Within r²SCAN+rVV10 on r²SCAN geometries, borosilicate glass with four B for every 15 Si, containing one interstitial Rh atom (q = 0, mean over supercells) (remark: not checked against measurements; the glass is a bond-switching model) is found to have an overall barrier to travel 10 Å from the most stable position of 1.08 eV.
interstitial Co in amorphous Ge₂As₃Se₅ (q = +1, mean over supercells) was studied in r²SCAN+rVV10 on r²SCAN geometries (remark: not checked against measurements; a learned potential made the glass; the guest binds to a flaw of the glass in some cells), where its overall barrier to travel 10 Å from the most stable position equals 1.17 eV.
an excess Ni atom dissolved in fluorosilicate glass (SiOF) at 7% F (q = +1, mean over supercells) was studied in r²SCAN+rVV10 on r²SCAN geometries (remark: not checked against measurements; the glass is a bond-switching model), where its overall barrier to travel 10 Å from the most stable position equals 0.76 eV.
an extra Co atom in amorphous Zr2Al2O7 (charge 0, mean over cells) was studied in r²SCAN+rVV10 on r²SCAN geometries (remark: not checked against measurements; a learned potential made the glass; charge or spin leaves the guest in some cells; a lower path may be missing), where its overall barrier to travel 10 Å from the most stable position equals 1.96 eV.
Within DD-PBE0 on r²SCAN geometries, interstitial Mo in amorphous GeS₂ (q = 0, mean over supercells) (remark: not checked against measurements; a learned potential made the glass; a saddle is unconfirmed; the guest binds to a flaw of the glass in some cells; a lower path may be missing) is found to have an overall barrier to travel 10 Å from the most stable position of 2.78 eV.
Within HSE06 on r²SCAN geometries, an extra Zr atom in amorphous HfO2 (charge +4, mean over cells) (remark: not checked against measurements; a learned potential made the glass; a saddle is unconfirmed; a lower path may be missing) is found to have an overall barrier to travel 10 Å from the most stable position of 5.86 eV.
Within PBEsol on r²SCAN geometries, interstitial Li in amorphous GeSe (q = +1, mean over supercells) (remark: not checked against measurements; a learned potential made the glass) is found to have an overall barrier to travel 10 Å from the most stable position of 0.61 eV.
interstitial Rh in amorphous As₂Se₃ (q = 0, mean over supercells) was studied in DFT (r2SCAN) (remark: not checked against measurements; a learned potential made the glass; a lower path may be missing; the guest binds to a flaw of the glass in some cells), where its overall barrier to travel 10 Å from the most stable position equals 1.91 eV.
Within DD-PBE0 on r²SCAN geometries, interstitial La in amorphous Al₃O₃N (q = +3, mean over supercells) (remark: not checked against measurements; a learned potential made the glass) is found to have an overall barrier to travel 10 Å from the most stable position of 4.64 eV.
interstitial Ga in amorphous SiBCN containing 8% H (q = +1, mean over supercells) was studied in HSE06 on r²SCAN geometries (remark: not checked against measurements; the glass is a bond-switching model; the guest binds to a flaw of the glass in some cells), where its overall barrier to travel 10 Å from the most stable position equals 1.87 eV.
one Mn interstitial in carbon-doped oxide (SiCOH) with one in four bridges being CH₂ (q = 0, mean over supercells) was studied in PBEsol on r²SCAN geometries (remark: not checked against measurements; the glass is a bond-switching model; a lower path may be missing), where its overall barrier to travel 10 Å from the most stable position equals 2.05 eV.
interstitial Ni in amorphous GeSe (q = +1, mean over supercells) was studied in r²SCAN+rVV10 on r²SCAN geometries (remark: not checked against measurements; a learned potential made the glass; charge or spin leaves the guest in some cells), where its overall barrier to travel 10 Å from the most stable position equals 1.37 eV.
interstitial In in amorphous Ga₂O₃ (q = +3, mean over supercells) was studied in r²SCAN+rVV10 on r²SCAN geometries (remark: not checked against measurements; a learned potential made the glass), where its overall barrier to travel 10 Å from the most stable position equals 2.94 eV.
Within r²SCAN+rVV10 on r²SCAN geometries, a single Ge interstitial in amorphous sp² BN (q = 0, mean over supercells) (remark: not checked against measurements; the glass is a bond-switching model; the guest binds to a flaw of the glass in some cells; a lower path may be missing; the glass settles at the lowest site, which raises the barrier; may be too low, as a lower state was found) is found to have an overall barrier to travel 10 Å from the most stable position of 3.80 eV.
an extra La atom in amorphous In2O3 (charge +3, mean over cells) was studied in DD-PBE0 on r²SCAN geometries (remark: not checked against measurements; a learned potential made the glass; a lower path may be missing), where its overall barrier to travel 10 Å from the most stable position equals 3.93 eV.
Within r²SCAN+rVV10 on r²SCAN geometries, interstitial Mo in amorphous SrTiO₃ (q = 0, mean over supercells) (remark: not checked against measurements; a learned potential made the glass; an electronic state is unsure; a saddle is unconfirmed) is found to have an overall barrier to travel 10 Å from the most stable position of 3.85 eV.
Within DD-PBE0 on r²SCAN geometries, interstitial Ni in amorphous Ta₂O₅ (q = +2, mean over supercells) (remark: not checked against measurements; a learned potential made the glass) is found to have an overall barrier to travel 10 Å from the most stable position of 1.53 eV.
Within r²SCAN+rVV10 on r²SCAN geometries, an extra Rh atom in amorphous Zn2SiO4 (charge +1, mean over cells) (remark: not checked against measurements; a learned potential made the glass; a lower path may be missing) is found to have an overall barrier to travel 10 Å from the most stable position of 2.55 eV.
Within DD-PBE0 on r²SCAN geometries, an extra Fe atom in amorphous InGaZnO4 (charge +3, mean over cells) (remark: not checked against measurements; a learned potential made the glass) is found to have an overall barrier to travel 10 Å from the most stable position of 2.65 eV.
Within DFT (r2SCAN), one Ti interstitial in carbon-doped oxide (SiCOH) with one in four bridges being CH₂ (q = 0, mean over supercells) (remark: not checked against measurements; the glass is a bond-switching model; charge or spin leaves the guest in some cells; a lower path may be missing) is found to have an overall barrier to travel 10 Å from the most stable position of 2.54 eV.
Within DFT (r2SCAN), an extra Rh atom in amorphous SiO2 with one OH group to six Si (charge +1, mean over cells) (remark: not checked against measurements; the glass is a bond-switching model) is found to have an overall barrier to travel 10 Å from the most stable position of 0.88 eV.
Within DFT (r2SCAN), an extra Ag atom in amorphous SiOCN with 11% H (charge 0, mean over cells) (remark: not checked against measurements; the glass is a bond-switching model) is found to have an overall barrier to travel 10 Å from the most stable position of 1.05 eV.
interstitial Co in amorphous Al₂SiO₅ (q = 0, mean over supercells) was studied in HSE06 on r²SCAN geometries (remark: not checked against measurements; a learned potential made the glass; an electronic state is unsure), where its overall barrier to travel 10 Å from the most stable position equals 1.56 eV.
Within DD-PBE0 on r²SCAN geometries, an extra Ag atom in amorphous GeSe (charge +1, mean over cells) (remark: not checked against measurements; a learned potential made the glass) is found to have an overall barrier to travel 10 Å from the most stable position of 0.58 eV.